Formula & Space group & Case & Theory & Remark & E_form [eV] \\
\hline
Pt9Sn2Bi & P4/mmm & neutral Sn-on-Pt antisite (site 3 of 4), 24-atom cell, from the pure elements & PET-OMat-S (machine-learned potential) & - & 1.5 \\
VCdI4 & - & Vac_Cd⁰ in a sheet, vs. pure elements, 36 atoms/cell & HSE06 & doubtful: it includes the strain energy of another functional's geometry & 2.8 \\
Zr4AsN2S & P-6m2, no. 187 & N_i⁰, vs. pure elements, 32 atoms/cell & r2SCAN+SOC & doubtful: it includes the strain energy of another functional's geometry & 2.7 \\
Mg2NiO3 & P-3m1 & neutral O vacancy (next to 3 Mg and 3 Ni), 54-atom cell, from the pure elements & BEEF-vdW & - & 4.3 \\
Ca5Sn2Sb & I4/mcm, no. 140 & O_i⁰, vs. pure elements, 32 atoms/cell & r²SCAN & - & -6.0 \\
Fe2Co2PtNi & P3m1, no. 156 & Ni_Co⁰ (11-fold site), vs. pure elements, 36 atoms/cell & HSE06 & doubtful: it includes the strain energy of another functional's geometry & -0.2 \\
MgY2In9 & P4/mmm, no. 123 & Y_In⁰ (site 1 of 4), vs. pure elements, 24 atoms/cell & HSE06 & doubtful: it includes the strain energy of another functional's geometry & -0.9 \\
Fe2Pt5Pd5 & C2/m, no. 12 & Pt_Pd⁰ (next to 2 Fe, 5 Pd and 5 Pt), vs. pure elements, 36 atoms/cell & GGA-PBEsol & - & -0.1 \\
Ca6Sn2O & P-3m1 & neutral Ca vacancy, 27-atom cell, from the pure elements & HSE06 & doubtful: it includes the strain energy of another functional's geometry & 1.5 \\
Sr2Mg5In3 & P-4m2, no. 115 & In_Mg⁰ (site 4 of 4), vs. pure elements, 30 atoms/cell & SG4 & doubtful: it includes the strain energy of another functional's geometry & -0.7 \\
GeC & P2/m, no. 10 & V_Ge⁰ (site 2 of 2), 32-atom host supercell, Ge-rich regime & rVV10 & doubtful: the cell, or its vacuum, may be too small for this result & 2.4 \\
Cu3PSe4 & P-43m, no. 215 & V_Se⁰, vs. pure elements, 32 atoms/cell & PET-OMat-S (machine-learned potential) & - & 1.2 \\
NbCr2Se6 & C2/m, no. 12 & V_Cr⁰, vs. pure elements, 27 atoms/cell & r2SCAN+rVV10 & - & 3.6 \\
LaRhGa6 & P4/mmm, no. 123 & V_Ga⁰ (5-fold site), vs. pure elements, 32 atoms/cell & r²SCAN & - & 1.1 \\
ordered TiFeRhGa0.5Al0.5 & P-4m2, no. 115 & Fe_Ti⁰ (site 1 of 2), vs. pure elements, 32 atoms/cell & MACE-MPA-0 (machine-learned potential) & - & 1.5 \\
ordered Mg0.2Cd0.4Zn0.4Se & R3m, no. 160 & Se_i⁰, vs. pure elements, 40 atoms/cell & PBEsol+D3(BJ) & doubtful: it includes the strain energy of another functional's geometry & 1.1 \\
Ca3Zn & Cmcm, no. 63 & B_i⁰, 24-atom host supercell, Ca-rich regime & AM05 & doubtful: it includes the strain energy of another functional's geometry & 1.1 \\
Ag2SnSb & P21/m, no. 11 & Sn_Ag⁰ (site 1 of 2), vs. pure elements, 32 atoms/cell & r²SCAN & - & 0.5 \\
ordered Sn0.5Ge0.5Sb2Te4 & Pm, no. 6 & Te_Sb⁰ (site 2 of 4), vs. pure elements, 28 atoms/cell & LDA & doubtful: it includes the strain energy of another functional's geometry & 0.8 \\
Ba3ScHf2O9 & P-3m1, no. 164 & N_i⁰, vs. pure elements, 30 atoms/cell & MACE-MPA-0 (machine-learned potential) & - & 2.0 \\
CaInVF6 & P312, no. 149 & Xe_i⁰, vs. pure elements, 27 atoms/cell & r²SCAN & doubtful: it includes the strain energy of another functional's geometry & 1.9 \\
ordered PtSSe0.5Te0.5 & P2/m, no. 10 & V_Pt⁰ (next to 4 S and 2 Se), vs. pure elements, 24 atoms/cell & r2SCAN+rVV10 & - & 3.1 \\
Na2MgZrSe4 & P2/m, no. 10 & V_Se⁰ (next to 1 Mg, 3 Na and 2 Zr), vs. pure elements, 32 atoms/cell & r²SCAN & - & 3.6 \\
AuCr4GaS8 & F-43m & neutral Cr vacancy, 28-atom cell, from the pure elements & r²SCAN & not the ground state & 4.4 \\